First-principles data

crystal & case & method & remark & log10 of the rate constant of desorption of the gaseous product in s⁻¹ (250 °C) & log10 of the reaction probability per collision (250 °C) \\
\hline
a-SiO2 slab with 4.1 surface OH per nm² & reaction O-H* + Ru(EtCp)2 → O-Ru(EtCp)* + EtCpH (Ru(EtCp)2 = bis(ethylcyclopentadienyl)ruthenium) at a full inhibitor layer of (3-aminopropyl)triethoxysilane (bound by APTES + H* → SiC7H18NO2* + C2H6O; 1.4 per nm²), less one molecule per cell,, 1.45 nm² cell, gas at 10 Pa & transition-state theory on r²SCAN+rVV10 & not checked against measurements; one patch of a glass that a learned potential made; the slab has a lower form; with estimated vibrations & 5.8 & -20.0 \\